DFT results

With GGA-PBEsol, we obtain for Be₈S₇Se [#216] a density of 2.686 g cm⁻³, a mean nearest-neighbour distance of 2.102 Å, an a-axis lattice constant of 9.757 Å, a Se–neighbour distance averaged over the 4 closest atoms of 2.175 Å and a S–neighbour distance averaged over the 4 closest atoms of 2.104 Å.
Calculations on zinc-blende AlP [#216] (-1% biaxial strain in the (001) plane) with GGA-PBEsol yield a density of 2.367 g cm⁻³, a mean nearest-neighbour distance of 2.364 Å, a shortest P–neighbor distance in the first coordination shell of 2.364 Å, a maximum first-shell P–neighbour separation r_max of 2.364 Å and a perpendicular strain ε⊥ along the (001) normal of 1.025 %. In the lab, unstrained AlP (zincblende, F-43m) shows a density of 2.42 g/cm³ (298 K).
With GGA-PBEsol, we obtain for δ′-Al₃Li a density of 2.278 g cm⁻³, a mean nearest-neighbour distance of 2.829 Å, an a-axis lattice constant of 4.001 Å and an avg. NN distance at the Li site (12 neighbors) of 2.829 Å. As measured, Al3Li (Pm-3m) has a = 4.01 Å (δ' (L1_2), precipitate in Al-Li alloys).
Calculations on AlGa₂P₃ [#119] with GGA-PBEsol yield a density of 3.550 g cm⁻³, a mean nearest-neighbour distance of 2.358 Å, an a-axis lattice constant of 3.856 Å, a lattice parameter c of 16.32 Å and an avg. NN distance at the P site (4 neighbors) of 2.359 Å.